Relaxed structures from a DFT study of Al on Si's site at the Si core of the Frank partial of vacancy type in SiC (P63mc)

They can include metastable forms and reference structures, such as a clean host or a free molecule. Learned potentials proposed many of the starting structures, and made any amorphous part.

The defect in the perfect supercell (AlC384Si383, charge -1), relaxed in r2SCAN:
768
Lattice="15.992 -20.1532 0 15.992 20.1532 0 0 0 12.3107" pbc="T T T"
C 15.991 -18.18 0
Si 17.755 -17.629 0
C 17.779 -15.726 0
Si 15.992 -15.123 0
C 10.66 -13.227 0
C 15.992 -13.225 0
C 21.323 -13.227 0
Si 14.216 -12.597 0
Si 19.545 -12.597 0
C 8.884 -10.702 0
C 14.215 -10.7 0
C 19.546 -10.7 0
Si 10.661 -10.078 0
Si 15.992 -10.078 0
Si 21.323 -10.078 0
C 10.661 -8.189 0
C 15.992 -8.188 0
C 21.323 -8.189 0
Si 7.107 -7.558 0
Si 12.438 -7.558 0
Si 17.769 -7.558 0
Si 23.1 -7.558 0
C 7.109 -5.665 0
C 12.439 -5.663 0
C 17.769 -5.663 0
C 23.099 -5.664 0
Si 5.33 -5.039 0
Si 10.661 -5.04 0
Si 15.992 -5.04 0
Si 21.323 -5.04 0
Si 26.655 -5.038 0
C 5.333 -3.152 0
C 10.663 -3.151 0
C 15.992 -3.151 0
C 21.322 -3.151 0
C 26.652 -3.151 0
Si 3.551 -2.52 0
Si 8.884 -2.52 0
Si 14.215 -2.52 0
Si 19.546 -2.52 0
Si 24.878 -2.519 0
C 30.117 -0.657 0
C 3.555 -0.628 0
C 8.887 -0.625 0
C 14.216 -0.625 0
C 19.545 -0.625 0
C 24.871 -0.625 0
Si 5.325 -0.004 0
Si 10.661 -0.002 0
Si 15.992 -0.001 0
Si 21.322 -0.002 0
Si 26.653 -0.004 0
C 5.331 1.887 0
C 10.662 1.887 0
C 15.992 1.887 0
C 21.322 1.887 0
C 26.652 1.887 0
Si 7.104 2.517 0
Si 12.438 2.518 0
Si 17.769 2.518 0
Si 23.101 2.517 0
Si 28.436 2.515 0
C 7.108 4.413 0
C 12.439 4.413 0
C 17.769 4.413 0
C 23.099 4.413 0
C 28.431 4.415 0
Si 5.329 5.035 0
Si 10.661 5.036 0
Si 15.992 5.037 0
Si 21.324 5.036 0
Si 26.656 5.035 0
C 10.662 6.925 0
C 15.992 6.925 0
C 21.323 6.925 0
Si 8.884 7.556 0
Si 14.215 7.557 0
Si 19.546 7.557 0
Si 24.877 7.556 0
C 14.215 9.45 0
C 8.884 9.451 0
C 19.546 9.45 0
Si 10.661 10.075 0
Si 15.992 10.076 0
Si 21.323 10.075 0
C 10.661 11.962 0
C 15.992 11.962 0
C 21.323 11.962 0
Si 12.438 12.596 0
Si 17.768 12.598 0
C 12.437 14.487 0
C 17.768 14.488 0
Si 15.992 15.127 0
C 15.991 17.01 0
Si 14.203 17.644 0
Al 15.992 20.143 0
Si 15.11 -17.629 1.527
C 15.098 -15.725 1.547
Si 13.327 -15.114 1.54
Si 18.658 -15.115 1.538
C 13.324 -13.223 1.539
C 18.659 -13.223 1.54
Si 11.55 -12.596 1.539
Si 16.88 -12.597 1.538
C 11.549 -10.7 1.539
C 16.881 -10.7 1.539
C 22.211 -10.702 1.539
Si 7.996 -10.078 1.539
Si 13.327 -10.078 1.539
Si 18.657 -10.078 1.539
C 7.996 -8.19 1.539
C 13.327 -8.188 1.539
C 18.657 -8.188 1.539
C 23.988 -8.19 1.539
Si 9.773 -7.558 1.539
Si 15.104 -7.558 1.539
Si 20.434 -7.558 1.539
Si 25.765 -7.558 1.539
C 9.774 -5.664 1.539
C 15.104 -5.663 1.539
C 20.434 -5.663 1.539
C 25.764 -5.664 1.539
Si 7.996 -5.039 1.539
Si 13.327 -5.04 1.539
Si 18.658 -5.04 1.539
Si 23.989 -5.039 1.539
C 2.671 -3.16 1.539
C 7.998 -3.152 1.539
C 13.328 -3.151 1.539
C 18.657 -3.151 1.539
C 23.987 -3.151 1.539
C 29.314 -3.16 1.543
Si 6.218 -2.52 1.539
Si 11.55 -2.52 1.539
Si 16.881 -2.52 1.539
Si 22.212 -2.52 1.539
Si 27.543 -2.517 1.541
C 6.223 -0.625 1.539
C 11.551 -0.625 1.539
C 16.88 -0.625 1.539
C 22.208 -0.625 1.539
C 27.523 -0.624 1.55
Si 2.659 -0.011 1.549
Si 7.995 -0.002 1.538
Si 13.327 -0.002 1.539
Si 18.657 -0.001 1.539
Si 23.987 -0.002 1.539
Si 29.313 -0.011 1.528
C 2.666 1.887 1.538
C 7.997 1.887 1.539
C 13.327 1.887 1.539
C 18.657 1.887 1.539
C 23.987 1.887 1.539
C 29.318 1.887 1.539
Si 4.436 2.515 1.538
Si 9.772 2.518 1.539
Si 15.104 2.518 1.539
Si 20.435 2.518 1.539
Si 25.767 2.516 1.538
C 4.444 4.413 1.54
C 9.774 4.413 1.539
C 15.104 4.413 1.539
C 20.434 4.413 1.539
C 25.764 4.413 1.539
Si 7.995 5.036 1.539
Si 13.327 5.037 1.539
Si 18.658 5.037 1.539
Si 23.99 5.036 1.539
C 7.996 6.925 1.539
C 13.327 6.925 1.539
C 18.657 6.925 1.539
C 23.988 6.925 1.539
Si 6.218 7.556 1.539
Si 11.55 7.556 1.539
Si 16.881 7.557 1.539
Si 22.212 7.556 1.539
C 11.55 9.45 1.539
C 16.881 9.45 1.539
C 22.211 9.45 1.539
Si 7.996 10.075 1.539
Si 13.327 10.076 1.539
Si 18.657 10.076 1.539
C 13.326 11.962 1.539
C 18.658 11.963 1.539
Si 15.104 12.597 1.538
Si 20.434 12.595 1.539
C 15.103 14.488 1.538
C 20.437 14.486 1.539
Si 13.326 15.114 1.54
Si 18.658 15.114 1.538
Si 16.886 17.644 1.549
C 0.933 -0.657 1.614
C 15.991 -18.266 3.076
Si 17.766 -17.639 3.073
C 17.768 -15.738 3.077
Si 15.99 -15.115 3.078
C 10.661 -13.227 3.078
C 15.993 -13.223 3.079
C 21.323 -13.227 3.078
Si 14.216 -12.597 3.077
Si 19.545 -12.596 3.078
C 8.884 -10.702 3.078
C 14.215 -10.7 3.078
C 19.546 -10.7 3.078
Si 10.661 -10.078 3.078
Si 15.992 -10.078 3.078
Si 21.323 -10.078 3.078
C 10.662 -8.189 3.078
C 15.992 -8.188 3.078
C 21.323 -8.189 3.078
Si 7.107 -7.558 3.078
Si 12.438 -7.558 3.078
Si 17.769 -7.558 3.078
Si 23.1 -7.558 3.078
C 7.109 -5.664 3.078
C 12.439 -5.663 3.078
C 17.769 -5.663 3.078
C 23.099 -5.664 3.078
Si 5.33 -5.039 3.077
Si 10.662 -5.04 3.078
Si 15.992 -5.04 3.078
Si 21.323 -5.04 3.078
Si 26.654 -5.039 3.078
C 5.334 -3.153 3.078
C 10.663 -3.151 3.078
C 15.992 -3.151 3.078
C 21.322 -3.151 3.078
C 26.65 -3.153 3.079
Si 3.555 -2.517 3.076
Si 8.885 -2.52 3.078
Si 14.215 -2.52 3.078
Si 19.546 -2.52 3.078
Si 24.876 -2.52 3.079
C 3.573 -0.624 3.085
C 8.887 -0.625 3.078
C 14.216 -0.625 3.077
C 19.544 -0.625 3.078
C 24.868 -0.625 3.081
C 30.207 -0.628 3.076
Si 0.013 -0.011 3.074
Si 5.336 -0.002 3.081
Si 10.662 -0.002 3.078
Si 15.992 -0.001 3.078
Si 21.322 -0.002 3.078
Si 26.648 -0.002 3.08
C 5.334 1.888 3.078
C 10.663 1.887 3.078
C 15.992 1.887 3.078
C 21.322 1.887 3.078
C 26.651 1.888 3.079
Si 7.106 2.518 3.078
Si 12.438 2.518 3.078
Si 17.769 2.518 3.078
Si 23.101 2.518 3.078
Si 28.434 2.515 3.074
C 7.109 4.413 3.078
C 12.439 4.413 3.078
C 17.769 4.413 3.078
C 23.099 4.413 3.078
C 28.428 4.414 3.078
Si 5.329 5.035 3.077
Si 10.661 5.036 3.078
Si 15.992 5.037 3.078
Si 21.323 5.037 3.078
Si 26.655 5.035 3.078
C 10.662 6.925 3.078
C 15.992 6.925 3.078
C 21.322 6.925 3.078
Si 8.884 7.556 3.078
Si 14.215 7.557 3.078
Si 19.546 7.557 3.078
Si 24.877 7.556 3.078
C 14.215 9.45 3.078
C 8.884 9.45 3.078
C 19.546 9.45 3.078
Si 10.661 10.075 3.078
Si 15.992 10.076 3.077
Si 21.323 10.075 3.078
C 10.661 11.962 3.078
C 15.992 11.962 3.078
C 21.323 11.963 3.078
Si 12.438 12.595 3.078
Si 17.769 12.596 3.078
C 12.436 14.486 3.079
C 17.769 14.487 3.078
Si 15.99 15.114 3.078
C 15.989 16.993 3.082
Si 14.216 17.633 3.075
Si 15.106 -17.638 4.612
C 15.103 -15.739 4.617
Si 13.327 -15.119 4.616
Si 18.655 -15.119 4.615
C 13.327 -13.227 4.616
C 18.658 -13.227 4.617
Si 11.551 -12.598 4.616
Si 16.881 -12.596 4.617
C 11.55 -10.701 4.616
C 16.881 -10.7 4.617
C 22.211 -10.702 4.617
Si 7.996 -10.078 4.617
Si 13.327 -10.079 4.617
Si 18.658 -10.078 4.617
C 7.996 -8.19 4.617
C 13.327 -8.189 4.617
C 18.657 -8.188 4.617
C 23.988 -8.19 4.617
Si 9.773 -7.558 4.617
Si 15.104 -7.558 4.617
Si 20.434 -7.558 4.617
Si 25.765 -7.558 4.617
C 9.774 -5.664 4.617
C 15.104 -5.663 4.617
C 20.434 -5.663 4.617
C 25.763 -5.665 4.617
Si 7.996 -5.039 4.617
Si 13.327 -5.04 4.617
Si 18.657 -5.04 4.616
Si 23.988 -5.04 4.617
C 2.666 -3.151 4.616
C 7.999 -3.152 4.617
C 13.328 -3.151 4.616
C 18.657 -3.151 4.616
C 23.986 -3.152 4.617
C 29.317 -3.153 4.617
Si 6.22 -2.519 4.617
Si 11.55 -2.52 4.616
Si 16.881 -2.52 4.616
Si 22.211 -2.52 4.617
Si 27.542 -2.52 4.616
C 0.887 -0.624 4.629
C 6.228 -0.625 4.619
C 11.552 -0.625 4.616
C 16.88 -0.625 4.616
C 22.207 -0.625 4.618
C 27.539 -0.626 4.617
Si 2.665 -0.005 4.616
Si 7.999 -0.002 4.618
Si 13.327 -0.002 4.616
Si 18.657 -0.001 4.616
Si 23.985 -0.002 4.618
Si 29.322 -0.004 4.612
C 2.666 1.887 4.616
C 7.998 1.887 4.617
C 13.328 1.887 4.616
C 18.657 1.887 4.616
C 23.986 1.888 4.617
C 29.318 1.887 4.616
Si 4.44 2.516 4.616
Si 9.773 2.518 4.617
Si 15.104 2.518 4.617
Si 20.434 2.518 4.616
Si 25.766 2.518 4.616
C 4.442 4.413 4.617
C 9.774 4.413 4.617
C 15.104 4.413 4.617
C 20.434 4.413 4.616
C 25.763 4.414 4.617
Si 7.995 5.036 4.617
Si 13.327 5.037 4.616
Si 18.658 5.037 4.617
Si 23.989 5.036 4.617
C 7.997 6.925 4.617
C 13.327 6.925 4.616
C 18.657 6.925 4.617
C 23.987 6.926 4.617
Si 6.219 7.556 4.617
Si 11.55 7.556 4.617
Si 16.881 7.557 4.616
Si 22.212 7.556 4.617
C 11.55 9.45 4.617
C 16.881 9.45 4.616
C 22.211 9.451 4.617
Si 7.996 10.075 4.617
Si 13.327 10.075 4.617
Si 18.657 10.076 4.617
C 13.326 11.961 4.617
C 18.657 11.963 4.617
Si 15.103 12.595 4.617
Si 20.434 12.596 4.616
C 15.102 14.485 4.617
C 20.434 14.489 4.617
Si 13.326 15.114 4.617
Si 18.656 15.116 4.616
Si 16.877 17.636 4.616
C 15.99 -18.264 6.155
Si 17.767 -17.638 6.155
C 17.769 -15.74 6.155
Si 15.991 -15.119 6.155
C 10.661 -13.227 6.155
C 15.993 -13.226 6.155
C 21.323 -13.228 6.155
Si 14.216 -12.598 6.155
Si 19.545 -12.598 6.155
C 8.884 -10.702 6.155
C 14.215 -10.701 6.155
C 19.546 -10.701 6.155
Si 10.662 -10.079 6.155
Si 15.992 -10.078 6.155
Si 21.323 -10.079 6.155
C 10.662 -8.189 6.155
C 15.992 -8.188 6.155
C 21.323 -8.189 6.155
Si 7.107 -7.558 6.155
Si 12.438 -7.558 6.155
Si 17.769 -7.558 6.155
Si 23.1 -7.559 6.155
C 7.108 -5.664 6.155
C 12.439 -5.663 6.155
C 17.769 -5.663 6.155
C 23.098 -5.664 6.155
Si 5.33 -5.038 6.155
Si 10.662 -5.04 6.155
Si 15.992 -5.04 6.155
Si 21.323 -5.04 6.155
Si 26.653 -5.039 6.155
C 5.332 -3.151 6.155
C 10.664 -3.151 6.155
C 15.992 -3.151 6.155
C 21.321 -3.151 6.155
C 26.651 -3.152 6.155
Si 3.552 -2.518 6.155
Si 8.886 -2.52 6.155
Si 14.215 -2.52 6.155
Si 19.546 -2.52 6.155
Si 24.877 -2.52 6.155
C 3.558 -0.625 6.155
C 8.891 -0.625 6.155
C 14.216 -0.625 6.155
C 19.543 -0.625 6.155
C 24.874 -0.625 6.155
C 30.205 -0.626 6.155
Si 0.002 -0.003 6.155
Si 5.332 -0.003 6.155
Si 10.664 -0.002 6.155
Si 15.992 -0.001 6.155
Si 21.321 -0.001 6.155
Si 26.655 -0.003 6.155
C 5.332 1.887 6.155
C 10.663 1.887 6.155
C 15.992 1.887 6.155
C 21.321 1.887 6.155
C 26.652 1.887 6.155
Si 7.107 2.517 6.155
Si 12.439 2.518 6.155
Si 17.769 2.518 6.155
Si 23.1 2.518 6.155
Si 28.433 2.515 6.155
C 7.108 4.413 6.155
C 12.439 4.413 6.155
C 17.769 4.413 6.155
C 23.098 4.413 6.155
C 28.429 4.413 6.155
Si 5.329 5.035 6.155
Si 10.661 5.036 6.155
Si 15.992 5.037 6.155
Si 21.323 5.037 6.155
Si 26.654 5.035 6.155
C 10.662 6.925 6.155
C 15.992 6.925 6.155
C 21.322 6.925 6.155
Si 8.884 7.556 6.155
Si 14.215 7.556 6.155
Si 19.546 7.557 6.155
Si 24.877 7.556 6.155
C 14.215 9.45 6.155
C 8.885 9.451 6.155
C 19.546 9.45 6.155
Si 10.661 10.075 6.155
Si 15.992 10.075 6.155
Si 21.323 10.075 6.155
C 10.661 11.962 6.155
C 15.992 11.961 6.155
C 21.323 11.963 6.155
Si 12.438 12.595 6.155
Si 17.769 12.596 6.155
C 12.437 14.487 6.155
C 17.769 14.489 6.155
Si 15.99 15.114 6.155
C 15.991 16.999 6.155
Si 14.215 17.634 6.155
Si 15.106 -17.638 7.698
C 15.103 -15.739 7.693
Si 13.327 -15.119 7.695
Si 18.655 -15.119 7.695
C 13.327 -13.227 7.694
C 18.658 -13.227 7.694
Si 11.551 -12.598 7.694
Si 16.881 -12.596 7.694
C 11.55 -10.701 7.694
C 16.881 -10.7 7.694
C 22.211 -10.702 7.694
Si 7.996 -10.078 7.694
Si 13.327 -10.078 7.694
Si 18.658 -10.078 7.694
C 7.996 -8.19 7.694
C 13.327 -8.189 7.694
C 18.657 -8.188 7.694
C 23.988 -8.19 7.694
Si 9.773 -7.558 7.694
Si 15.104 -7.558 7.694
Si 20.434 -7.558 7.694
Si 25.765 -7.558 7.694
C 9.774 -5.664 7.694
C 15.104 -5.663 7.694
C 20.434 -5.663 7.694
C 25.763 -5.665 7.694
Si 7.996 -5.039 7.694
Si 13.327 -5.04 7.694
Si 18.657 -5.04 7.694
Si 23.988 -5.04 7.694
C 2.666 -3.151 7.694
C 7.999 -3.152 7.694
C 13.328 -3.151 7.694
C 18.657 -3.151 7.694
C 23.986 -3.152 7.694
C 29.317 -3.153 7.693
Si 6.22 -2.519 7.694
Si 11.55 -2.52 7.694
Si 16.881 -2.52 7.694
Si 22.211 -2.52 7.694
Si 27.542 -2.52 7.694
C 0.887 -0.624 7.681
C 6.228 -0.625 7.691
C 11.552 -0.625 7.695
C 16.88 -0.625 7.694
C 22.207 -0.625 7.693
C 27.539 -0.626 7.693
Si 2.665 -0.005 7.695
Si 7.999 -0.002 7.693
Si 13.327 -0.002 7.694
Si 18.657 -0.001 7.694
Si 23.985 -0.002 7.693
Si 29.322 -0.004 7.698
C 2.666 1.887 7.694
C 7.999 1.887 7.694
C 13.328 1.887 7.694
C 18.657 1.887 7.694
C 23.986 1.888 7.693
C 29.318 1.887 7.695
Si 4.44 2.516 7.695
Si 9.773 2.518 7.694
Si 15.104 2.518 7.694
Si 20.434 2.518 7.694
Si 25.766 2.518 7.694
C 4.442 4.413 7.694
C 9.774 4.413 7.694
C 15.104 4.413 7.694
C 20.434 4.413 7.694
C 25.763 4.414 7.694
Si 7.995 5.036 7.694
Si 13.327 5.037 7.694
Si 18.658 5.037 7.694
Si 23.989 5.036 7.694
C 7.997 6.925 7.694
C 13.327 6.925 7.694
C 18.657 6.925 7.694
C 23.987 6.926 7.694
Si 6.219 7.556 7.694
Si 11.55 7.556 7.694
Si 16.881 7.557 7.694
Si 22.212 7.556 7.694
C 11.55 9.45 7.694
C 16.881 9.45 7.694
C 22.211 9.451 7.694
Si 7.996 10.075 7.694
Si 13.327 10.075 7.694
Si 18.657 10.076 7.694
C 13.326 11.961 7.694
C 18.657 11.963 7.694
Si 15.103 12.595 7.694
Si 20.434 12.596 7.694
C 15.102 14.485 7.693
C 20.434 14.489 7.694
Si 13.326 15.114 7.694
Si 18.656 15.116 7.695
Si 16.877 17.637 7.695
C 15.991 -18.266 9.234
Si 17.766 -17.639 9.237
C 17.768 -15.738 9.234
Si 15.99 -15.115 9.233
C 10.661 -13.227 9.233
C 15.993 -13.223 9.231
C 21.323 -13.227 9.233
Si 14.216 -12.597 9.233
Si 19.545 -12.596 9.232
C 8.884 -10.702 9.233
C 14.215 -10.7 9.233
C 19.546 -10.7 9.232
Si 10.661 -10.078 9.233
Si 15.992 -10.078 9.233
Si 21.323 -10.078 9.233
C 10.662 -8.189 9.233
C 15.992 -8.188 9.233
C 21.323 -8.189 9.233
Si 7.107 -7.558 9.233
Si 12.438 -7.558 9.233
Si 17.769 -7.558 9.233
Si 23.1 -7.558 9.233
C 7.109 -5.664 9.233
C 12.439 -5.663 9.233
C 17.769 -5.663 9.233
C 23.099 -5.664 9.233
Si 5.33 -5.039 9.233
Si 10.662 -5.04 9.233
Si 15.992 -5.04 9.233
Si 21.323 -5.04 9.233
Si 26.654 -5.039 9.232
C 5.334 -3.153 9.232
C 10.663 -3.151 9.233
C 15.992 -3.151 9.233
C 21.322 -3.151 9.233
C 26.65 -3.153 9.232
Si 3.555 -2.517 9.235
Si 8.885 -2.52 9.233
Si 14.215 -2.52 9.233
Si 19.546 -2.52 9.233
Si 24.876 -2.52 9.232
C 3.573 -0.624 9.225
C 8.887 -0.625 9.233
C 14.216 -0.625 9.233
C 19.544 -0.625 9.233
C 24.868 -0.625 9.229
C 30.206 -0.627 9.234
Si 0.013 -0.011 9.236
Si 5.336 -0.002 9.229
Si 10.662 -0.002 9.233
Si 15.992 -0.001 9.233
Si 21.322 -0.002 9.233
Si 26.647 -0.002 9.23
C 5.334 1.888 9.233
C 10.663 1.887 9.233
C 15.992 1.887 9.233
C 21.322 1.887 9.233
C 26.651 1.888 9.231
Si 7.106 2.518 9.233
Si 12.438 2.518 9.233
Si 17.769 2.518 9.233
Si 23.1 2.518 9.233
Si 28.434 2.515 9.237
C 7.109 4.413 9.233
C 12.439 4.413 9.233
C 17.769 4.413 9.233
C 23.099 4.413 9.233
C 28.428 4.414 9.232
Si 5.329 5.035 9.233
Si 10.661 5.036 9.233
Si 15.992 5.037 9.233
Si 21.323 5.037 9.233
Si 26.655 5.035 9.233
C 10.662 6.925 9.233
C 15.992 6.925 9.233
C 21.322 6.925 9.233
Si 8.884 7.556 9.233
Si 14.215 7.557 9.233
Si 19.546 7.557 9.233
Si 24.877 7.556 9.233
C 14.215 9.45 9.233
C 8.884 9.45 9.233
C 19.546 9.45 9.233
Si 10.661 10.075 9.233
Si 15.992 10.076 9.233
Si 21.323 10.075 9.233
C 10.661 11.962 9.233
C 15.992 11.962 9.233
C 21.323 11.963 9.233
Si 12.438 12.595 9.232
Si 17.769 12.596 9.233
C 12.436 14.486 9.232
C 17.769 14.487 9.233
Si 15.99 15.114 9.232
C 15.989 16.993 9.229
Si 14.216 17.633 9.235
C 0.934 -0.657 10.696
Si 15.11 -17.629 10.783
C 15.098 -15.725 10.763
Si 13.327 -15.114 10.77
Si 18.658 -15.115 10.773
C 13.324 -13.223 10.772
C 18.659 -13.223 10.77
Si 11.55 -12.596 10.772
Si 16.88 -12.597 10.772
C 11.549 -10.7 10.772
C 16.881 -10.7 10.772
C 22.211 -10.702 10.772
Si 7.996 -10.078 10.772
Si 13.327 -10.078 10.772
Si 18.657 -10.078 10.772
C 7.996 -8.19 10.772
C 13.327 -8.188 10.772
C 18.657 -8.188 10.772
C 23.988 -8.19 10.772
Si 9.773 -7.558 10.772
Si 15.104 -7.558 10.772
Si 20.434 -7.558 10.772
Si 25.765 -7.558 10.772
C 9.774 -5.664 10.772
C 15.104 -5.663 10.772
C 20.434 -5.663 10.772
C 25.764 -5.664 10.772
Si 7.996 -5.039 10.772
Si 13.327 -5.04 10.772
Si 18.658 -5.04 10.772
Si 23.989 -5.039 10.772
C 2.671 -3.16 10.771
C 7.998 -3.152 10.772
C 13.328 -3.151 10.772
C 18.657 -3.151 10.772
C 23.987 -3.151 10.772
C 29.314 -3.16 10.768
Si 6.218 -2.52 10.772
Si 11.55 -2.52 10.772
Si 16.881 -2.52 10.772
Si 22.212 -2.52 10.772
Si 27.543 -2.517 10.77
C 6.223 -0.625 10.772
C 11.551 -0.625 10.772
C 16.88 -0.625 10.772
C 22.208 -0.625 10.771
C 27.523 -0.624 10.761
Si 2.659 -0.011 10.761
Si 7.995 -0.002 10.772
Si 13.327 -0.002 10.772
Si 18.657 -0.001 10.772
Si 23.987 -0.002 10.771
Si 29.312 -0.011 10.783
C 2.666 1.887 10.772
C 7.997 1.887 10.772
C 13.327 1.887 10.772
C 18.657 1.887 10.772
C 23.987 1.887 10.771
C 29.318 1.887 10.772
Si 4.436 2.515 10.772
Si 9.772 2.518 10.772
Si 15.104 2.518 10.772
Si 20.435 2.518 10.772
Si 25.767 2.516 10.772
C 4.444 4.413 10.771
C 9.774 4.413 10.772
C 15.104 4.413 10.772
C 20.434 4.413 10.772
C 25.764 4.413 10.772
Si 7.995 5.036 10.772
Si 13.327 5.037 10.772
Si 18.658 5.037 10.772
Si 23.99 5.036 10.772
C 7.996 6.925 10.772
C 13.327 6.925 10.772
C 18.657 6.925 10.772
C 23.988 6.925 10.772
Si 6.218 7.556 10.772
Si 11.55 7.556 10.772
Si 16.881 7.557 10.772
Si 22.212 7.556 10.772
C 11.55 9.45 10.772
C 16.881 9.45 10.772
C 22.211 9.45 10.772
Si 7.996 10.075 10.772
Si 13.327 10.076 10.772
Si 18.657 10.076 10.772
C 13.327 11.962 10.772
C 18.658 11.963 10.772
Si 15.104 12.597 10.773
Si 20.434 12.595 10.772
C 15.103 14.488 10.772
C 20.437 14.486 10.772
Si 13.326 15.114 10.77
Si 18.658 15.114 10.772
Si 16.886 17.644 10.762
